r²SCAN run on Zr2TiPd3 (Cmmm) finished: computed band gap = 0.0 eV
HSE run on trigonal LaIrI (P-3m1) finished: computed band gap = 0.0 eV
HSE run on monoclinic Rb3Ge2Br7 (P21/c) finished: computed band gap = 3.6 eV
r²SCAN+rVV10 run on tunisite (NaCa2Al4(CO3)4(OH)8Cl) finished: computed band gap = 5.9 eV
HSE run on triclinic AuAsAt (P-1) finished: computed band gap = 0.8 eV
HSE run on orthorhombic Sr4Fe6O13 (Iba2) finished: computed band gap = 2.4 eV
HSE run on monoclinic NaTlCaO3 (P21/m) finished: computed band gap = 2.2 eV
GW (G0W0@r²SCAN) run on wurtzite boron nitride finished: computed band gap = 7.4 eV [expt.: BN (phase not stated): band gap = 6.4 eV (300 K, indirect)]
r²SCAN run on monoclinic Pt3Al5Si (C2/c) finished: computed band gap = 0.0 eV
HSE run on tetragonal Sr4F9 (I4/mmm) finished: computed band gap = 1.6 eV
HSE run on monoclinic Cs2Ag2PdBr6 (C2/m) finished: computed band gap = 2.4 eV
r²SCAN run on rhombohedral Ni2AuIn4 (R-3m) finished: computed band gap = 0.0 eV
HSE run on trigonal RbKTl2Te2 (P-3m1) finished: computed band gap = 1.7 eV
HSE run on monoclinic NaSr2YSe4 (P2/m) finished: computed band gap = 2.2 eV
HSE run on K2BaGeSe4 (I-42m) finished: computed band gap = 2.7 eV
HSE run on C17H17BrClNO3 (P-1) finished: computed band gap = 3.7 eV
r²SCAN run on monoclinic Sr5In4 (C2/m) finished: computed band gap = 0.0 eV
r²SCAN run on orthorhombic Ca3MoN3 (Cmcm) finished: computed band gap = 0.0 eV
HSE run on tetragonal gadolinium tantalate (I41/a) finished: computed band gap = 6.2 eV
HSE run on triclinic Sr2TiTaO6 (P-1) finished: computed band gap = 1.4 eV
HSE run on rhombohedral Hg3In2S6 (R3) finished: computed band gap = 1.5 eV
HSE run on KCaPS4 (P21/m) finished: computed band gap = 3.7 eV
HSE run on Rb3K2AgBr6 (C2/m) finished: computed band gap = 4.4 eV
r²SCAN run on Mn2Al (Cmcm) finished: computed band gap = 0.0 eV